Computed values

With DFT (PBEsol), we obtain for ZrScSi$_{2}$As$_{2}$ (space group P4mm) a density of electronic states g(E) within roughly 0.4 eV on either side of the Fermi level of 0.512 states/eV per atom and a highest Γ-point phonon frequency of the simulation cell of 337.3 1/cm.
With HSE06 hybrid DFT, we obtain for Ga$_{2}$Au$_{2}$ScY (space group C2/m) a density of electronic states g(E) within roughly 0.4 eV on either side of the Fermi level of 0.316 states/eV per atom.
Calculations on 4Hb-TaS$_{2}$ (space group P6$_{3}$/mmc) with HSE03 yield a density of electronic states g(E) within roughly 0.4 eV on either side of the Fermi level of 0.459 states/eV per atom.
Calculations on Ga$_{2}$InIr$_{3}$Fe$_{3}$Ti$_{3}$ (space group Imm2) with DFT (PBEsol) yield a density of electronic states g(E) within roughly 0.4 eV on either side of the Fermi level of 0.399 states/eV per atom, an arithmetic mean of the Voigt and Reuss shear moduli of 107.0 GPa, a Hill Young's modulus E$_{H}$ of 277.4 GPa, a highest Γ-point phonon frequency of the simulation cell of 300.3 1/cm, an energy of mixing ΔE$_{mix}$ (reference states: TiFeIrGa and TiFeIrIn, both in space group F-43m) of 8.710 meV per atom and a Poisson's ratio (Hill) of 0.297.
With DFT-LDA, we obtain for Ni$_{2}$Ta (space group I4/mmm) a density of electronic states g(E) within roughly 0.4 eV on either side of the Fermi level of 0.497 states/eV per atom.
With HSE06 hybrid DFT, we obtain for Mo$_{8}$W$_{2}$NbTa (space group P-1) (+2.4% biaxial strain in the (100) plane) a density of electronic states g(E) within roughly 0.4 eV on either side of the Fermi level of 0.384 states/eV per atom and a ⟨σ$_{∥}$⟩ (tension positive) of 9.987 GPa.
Calculations on PtSi$_{2}$ (space group Fm-3m) with DFT-LDA yield a density of electronic states g(E) within roughly 0.4 eV on either side of the Fermi level of 0.317 states/eV per atom.
With LDA+U, we obtain for GaCrIr$_{2}$O$_{8}$ (space group Immm) a density of electronic states g(E) within roughly 0.4 eV on either side of the Fermi level of 0.425 states/eV per atom, a spin polarization around the Fermi energy of 0.65 % and a largest atomic spin magnetic moment of 2.705 μB.
With DFT (PBEsol), we obtain for InGaV2As4 (space group Amm2) a density of electronic states g(E) within roughly 0.4 eV on either side of the Fermi level of 0.583 states/eV per atom, a spin polarization around the Fermi energy of 75.96 %, an arithmetic mean of the Voigt and Reuss shear moduli of 13.29 GPa, a Hill Young's modulus E$_{H}$ of 37.20 GPa, a highest Γ-point phonon frequency of the simulation cell of 307.2 1/cm and a largest atomic spin magnetic moment of 1.740 μB.
Calculations on LaFeC (space group P4/nmm) with WC yield a density of electronic states g(E) within roughly 0.4 eV on either side of the Fermi level of 1.005 states/eV per atom.
With r2SCAN meta-GGA, we obtain for EuSn2 (space group P-3m1) (remark: doubtful: it relaxed to a cell whose proportions differ from the given one's by over 8%) a density of electronic states g(E) within roughly 0.4 eV on either side of the Fermi level of 0.797 states/eV per atom, a spin polarization around the Fermi energy of 89.98 %, a highest Γ-point phonon frequency of the simulation cell of 157.5 1/cm and a largest atomic spin magnetic moment of 6.962 μB.
With r2SCAN meta-GGA, we obtain for Ta$_{5}$WC$_{6}$ (space group C222) a density of electronic states g(E) within roughly 0.4 eV on either side of the Fermi level of 0.365 states/eV per atom.
With HSE06 hybrid DFT, we obtain for PtLaSi (space group Fdd2) a density of electronic states g(E) within roughly 0.4 eV on either side of the Fermi level of 0.505 states/eV per atom and a highest Γ-point phonon frequency of the simulation cell of 329.1 1/cm.
Calculations on Sn$_{2}$Ir$_{2}$LaCa (space group P4mm) with DFT (PBEsol) yield a density of electronic states g(E) within roughly 0.4 eV on either side of the Fermi level of 0.542 states/eV per atom and a highest Γ-point phonon frequency of the simulation cell of 205.1 1/cm.
Calculations on Sn$_{3}$CdSe$_{4}$ (space group Pm-3m) with DFT (PBEsol) yield a density of electronic states g(E) within roughly 0.4 eV on either side of the Fermi level of 0.175 states/eV per atom, an arithmetic mean of the Voigt and Reuss shear moduli of 26.74 GPa, a Hill Young's modulus E$_{H}$ of 69.65 GPa, a highest Γ-point phonon frequency of the simulation cell of 107.8 1/cm, an energy of mixing ΔE$_{mix}$ (reference states: CdSe and SnSe, both in space group Fm-3m) of 8.946 meV per atom and a Poisson's ratio (Hill) of 0.302.
With HISS+SOC, we obtain for 4H(a)-TaSe$_{2}$ (-3% biaxial strain in the (0001) plane) a density of electronic states g(E) within roughly 0.4 eV on either side of the Fermi level of 0.440 states/eV per atom.